Computed values

According to r2SCAN+rVV10, the band of the antisymmetric C-H stretch of CH3 bonded to Ga (4 modes per cell) at the reacting site after the step O-H* + GaMe3 → O-GaMe2* + CH4 on hydroxylated (101) face of α-cristobalite SiO2 with 4.9 OH nm⁻² present as single silanols (1.6 nm² cell) (remark: such values missed their lab check in r2SCAN+rVV10; the product may have lower forms) has an intensity-weighted ⟨ν̃_harm⟩ of 3114 cm-1, a fundamental frequency in the Morse oscillator model of 2987 cm-1 and a harmonic frequency of the deuterated isotopologue (D replacing H) of 2304 cm-1.

At the DFT (r2SCAN) level, an O atom (bonded to 1 In, 1 Ga and 2 Zn; 3.32 Å from the defect) at an O vacancy holding one H (charge +1; as H on metal; the missing O was bonded to 1 In and 3 Zn; nearest metals Zn at 1.9 Å, Zn at 2.0 Å, In at 2.0 Å, Zn at 2.8 Å and Zn at 3.3 Å) in amorphous InGaZnO4 (remark: such values missed their lab check; a learned potential made the glass; includes a lasting rearrangement of the glass) shows a C_Q(¹⁷O) of -2.41 MHz and an EFG tensor asymmetry of 0.58.